We ran rev-vdW-DF2//r²SCAN+rVV10 on the etch step (*O)HfF3 + H2O(g) → *OH + HfF3(OH)(g) (H2O breaking the last Hf-O back bond; once the site has reacted with 2 HF; Hf in place of the reacting Si atom; the site also has a dative bond to *OH) on α-cristobalite SiO2(101) with 4.9 single silanols per nm² (1.63 nm² cell) (remark: r2SCAN+rVV10 missed its lab check on barriers; a higher saddle may lie on the way; a lower path may exist; the products lie above the transition state; the reference surface relaxed to a lower form; the saddle covers only part of the step) and found that its E_a (from the adsorbed state) is 1.12 eV, its TS energy relative to isolated reactants is 0.33 eV and its overall activation energy (maximum energy rise from any state to any later state, desorption included) is 1.95 eV.